First-principles data

- S at the (21-31) twin boundary in hcp Ru, 1.07 solute atoms per nm²: DFT-PBEsol (remark: the same calculation in r2SCAN missed its lab check) segregation energy at the most stable site, relative to the most stable site in bulk Ru (negative = bound) -2.56 eV